MgFeO$_{2}$ (space group P4/mmm, tetragonal) / PET-OMat-S (machine-learned potential) / lowest zone-centre optic mode frequency (negative when imaginary): -247.2 cm⁻¹
Na$_{4}$Br$_{3}$Cl (space group Pm$\bar{3}$m, cubic), P = 1.5 GPa / GGA-PBEsol / lattice parameter a: 5.748 Å / crystallographic density D$_{x}$: 3.209 g/cc / average nearest-neighbor distance: 2.874 Å / minimum distance from Na to its nearest neighbors: 2.874 Å / longest Na–X distance (X = first-shell neighbor): 2.874 Å / relative volume change: -5.686 %
Sr$_{2}$AlTaO$_{6}$ (strontium aluminum tantalate) (space group P4/mmm, tetragonal), P = 8 GPa / GGA-PBEsol / calculated smallest valence-to-conduction band gap at the same k-point: 1.556 eV
Rb$_{2}$AgI$_{3}$ (space group P$\bar{3}$m1, trigonal) / GGA-PBEsol / static ε$_{r}$: 9.3
Fe3Ni4 (space group C2/m), -3% biaxial strain in the (100) plane / GGA-PBE / net magnetic moment μ: 1.47 μB/atom
ZnSiO3 (space group R32) / SevenNet-0 (machine-learned potential) (remark: without LO-TO splitting) / top zone-centre optical mode: 793 cm⁻¹
CsLiO (space group P6$_{3}$/mmc, hexagonal) / GGA-PBEsol / electron band mass: 0.46 m₀
W$_{2}$MoGeSi$_{5}$ (space group Cm, monoclinic) / GGA-PBE / minimum distance from Mo to its nearest neighbors: 2.612 Å / longest Mo–X distance (X = first-shell neighbor): 2.700 Å
Cu$_{5}$Co$_{4}$Ni (space group P4/mmm, tetragonal) / GGA-PBEsol (remark: doubtful) / net magnetic moment μ: 0.61 μB/atom
Zn$_{2}$SeTe (space group P3m1, trigonal) / GGA-PBE / elastic constant C$_{13}$: 26.04 GPa / elastic constant C$_{33}$: 95.72 GPa / elastic constant C$_{44}$: 19.74 GPa
InSbSe$_{2}$Te (space group R3m, rhombohedral) / PBE+D3(BJ) (remark: doubtful) / static ε$_{r}$: 61.8
β-sodium disulfide (space group P6$_{3}$/mmc, hexagonal), -3% (11$\bar{2}$0) biaxial strain / HSE06@PBE / calculated bandgap: 2.38 eV
AgMo$_{3}$ (space group Cmmm, orthorhombic) / SevenNet-l3i5 (machine-learned potential) / G$_{Hill}$: 30.03 GPa / isotropic Young's modulus in the Voigt–Reuss–Hill (VRH) scheme: 85.69 GPa / polycrystalline Poisson's ratio ν (Hill average): 0.427 / longitudinal sound speed in the polycrystalline material: 4.835 km/s / shear sound speed (polycrystalline): 1.728 km/s / elastic Debye temperature θ$_{D}$: 230.4 K
BiSb3S2Te4 (space group R3m), +1.2% biaxial strain in the (001) plane / PBE+D3(BJ) / energy difference ΔE with respect to the unstrained lattice: 2.072 meV atom⁻¹ / direction-averaged in-plane stress σ$_{ip}$ (positive for tension): 0.922 GPa
TaNbC$_{2}$ (space group P$\bar{6}$m2, hexagonal), +3% [11$\bar{2}$0] uniaxial strain / GGA-PBEsol / density of states N(E) averaged over approximately E$_{F}$ ± 0.2 eV: 0.442 states/eV per atom / average Fermi velocity: 5.984 10⁵ m/s / uniaxial stress σ (positive in tension): 2.307 GPa
WSTe (space group P3m1) / rVV10 / E$_{form}$: -0.18 eV/atom
RbLaRu$_{2}$O$_{6}$ (space group P4/mmm, tetragonal) / r²SCAN / net magnetic moment μ: 0.40 μB/atom
WS$_{2}$ (tungsten disulphide) (space group P6$_{3}$/mmc, hexagonal), -1.2% [11$\bar{2}$0] uniaxial strain / B3PW91 / calculated bandgap: 1.86 eV; vs experiment: unstrained WS2 (2H, P63/mmc): band gap 1.35 eV (single crystal, 300 K, indirect, optical absorption)
BaSrCa$_{2}$Ti$_{4}$O$_{12}$ (space group I4/mmm, tetragonal), +2% (001) biaxial strain / CHGNet 0.3.0 (machine-learned potential) / energy difference ΔE with respect to the unstrained lattice: 9.028 meV atom⁻¹ / direction-averaged in-plane stress σ$_{ip}$ (positive for tension): 5.681 GPa
LiZn$_{3}$SbO$_{6}$ (space group R$\bar{3}$c, rhombohedral) / r²SCAN / calculated bandgap: 2.12 eV
WMoSi2C4 (space group P3m1) / LAK / density of states N(E) averaged over approximately E$_{F}$ ± 0.2 eV: 0.364 states/eV per atom
SrPbTi$_{2}$O$_{6}$ (space group I$\bar{4}$2m, tetragonal) / PBE+U (remark: doubtful) / electron band mass: 0.72 m₀
BiSbSe$_{3}$, nanosheet, +2.4% in-plane biaxial strain / PET-MAD-S 1.6+D3(BJ) (machine-learned potential) / energy difference ΔE with respect to the unstrained lattice: 7.521 meV atom⁻¹ / avg. in-plane σ$_{2D}$ (tension > 0): 1.678 N/m
NaV2O5 (space group Pmmn), started as Pmn21 / r²SCAN+rVV10 / maximum atom-resolved spin moment: 0.579 Bohr magnetons
Ga$_{3}$As$_{2}$Sb (space group P3m1, trigonal), cell parameters taken from In$_{3}$As$_{2}$Sb / GGA-PBE (remark: doubtful) / density of states N(E) averaged over approximately E$_{F}$ ± 0.2 eV: 0.061 states/eV per atom
PdCu$_{7}$ (space group Pmm2, orthorhombic) / GFN1-xTB (tight binding) (remark: without LO-TO splitting) / top zone-centre optical mode: 170 cm⁻¹
Hf$_{3}$Ti$_{2}$MoN$_{6}$ (space group Pm, monoclinic), (010) in-plane biaxial strain of -2.4%, no out-of-plane cell relaxation / revTPSS / calculated bandgap: 0.00 eV
InAl$_{2}$N$_{3}$ (space group P6$_{3}$mc, hexagonal) / HSE06@PBE / calculated smallest valence-to-conduction band gap at the same k-point: 2.444 eV
bcc iron / GGA-PBE / crystallographic density D$_{x}$: 8.075 g/cc / average nearest-neighbor distance: 2.462 Å / lattice parameter a: 2.843 Å / average distance from the Fe site to its 8 nearest neighbors: 2.462 Å; vs experiment: density 7.8 g/cm³ (99.98% pure), a = 2.87 Å (approximate)
FePtNi2 (space group Pmma) / revPBE / volume per atom: 12.8 Å³/atom
Mg2GeSiN4 (space group Pc), +0.75% uniaxial strain along [100] / PBE0 / calculated bandgap: 5.80 eV
TlSbO$_{3}$ (space group R$\bar{3}$, rhombohedral), cell parameters taken from KSbO$_{3}$ / GGA-PBEsol / hole effective mass (harmonic mean over directions): 1.022 m₀